Q: What does HSE06 give for ScCuSi [P63/mmc] ((0001) in-plane biaxial strain of -1.6%)?
A: The density of states within about 0.2 eV of the Fermi energy is 0.283 states/eV per atom, the E(ε) − E(0) is 6.466 meV/atom and the average in-plane stress (tensile positive) is -4.208 GPa.

Task: estimate the r2SCAN result for TaMoVCrC2 [P4mm] (-1% [110] uniaxial strain).
Answer: density of states within about 0.2 eV of the Fermi energy 0.504 states/eV per atom, E(ε) − E(0) 2.174 meV/atom and stress along the uniaxial loading direction (positive for tension) -5.879 GPa

Q: What does HSE06 give for Ca3MgO [Pm-3m]?
A: The density of states within about 0.2 eV of the Fermi energy is 0.395 states/eV per atom.

Task: estimate the r2SCAN+rVV10 result for Co2RhAl3 [Cmmm] (keeping the Ru2RhAl3 lattice).
Answer: density of states within about 0.2 eV of the Fermi energy 0.457 states/eV per atom